Pd₂PtCo₃O₆ (No. 12) by DFT-r2SCAN (remark: doubtful: it includes the strain energy of another functional's geometry) → formation energy -1.08 eV per atom
YInSc₂Al₂N₆ (No. 5) by DFT-PBE → mean distance from Y to its 6 nearest neighbours 2.331 Å, mean distance from In to its 6 nearest neighbours 2.315 Å
marcasite RuP₂, Rh_Ru, 1 out of 8 by DFT-PBEsol (remark: doubtful: it includes the strain energy of another functional's geometry) → substitution energy 0.15 eV
ordered PtGe₀.₂₅Si₀.₇₅ (No. 26), neutral Si_Ge, 32-site supercell, all Δμ = 0 relative to the elemental phases by DFT-PBE → formation energy -0.45 eV
W2Mo2Se3Te5 (P3m1), neutral Se vacancy (site 2 of 3), 36-atom cell, from the pure elements by DFT-PBE (remark: doubtful: it includes the strain energy of another functional's geometry) → formation energy 3.45 eV
KAlTe₂ (No. 140) by DFT-PBEsol → formation energy -0.76 eV per atom
GeSiO4 (Pmn21), (100) surface, 4.1 Å film by DFT-PBEsol → electron affinity 6.68 eV
TiNbC₂ (101̄0) (No. 166), film 5.4 angstroms in thickness by DFT-PBE → surface energy 3.60 J/m²
Ga₃B₂As₄Sb (No. 160) by DFT-PBE → volume 20.8 Å³ per atom
HfSSe, Bi_Hf in a sheet, 8.33% Bi substitution by DFT-PBE → computed widest gap near the Fermi level 1.019 eV, computed gap between filled and empty levels 0.000 eV
InGa (Pm-3m), neutral Ga vacancy, 32-atom cell by DFT-PBEsol (remark: doubtful) → density of states within about 0.4 eV of the Fermi level 0.438 states/eV per atom
PdAu (No. 166), Ag_Au, +0.8% (0001) biaxial strain ({111} of the parent cubic lattice), 1 out of 16 replaced by revPBE (remark: doubtful: it includes the strain energy of another functional's geometry) → substitution energy -0.11 eV
In₂Te₅ (No. 36), 2D sheet, 1-layer by r2SCAN+D4 → ionization potential 5.21 eV
SnO₂ (No. 154) by SevenNet-0 (machine-learned potential) → formation energy -1.37 eV per atom [experiment: SnO2 (tetragonal, P42/mnm): formation enthalpy -577.63 kJ/mol (298 K)]
Ba₂LiOsO₆ (No. 225), Bi_Os, 1 out of 4 by revPBE (remark: doubtful: it includes the strain energy of another functional's geometry) → substitution energy 3.30 eV
Cs₂NbSbO₆ (No. 225) by DFT-HSE06 → computed band gap 2.66 eV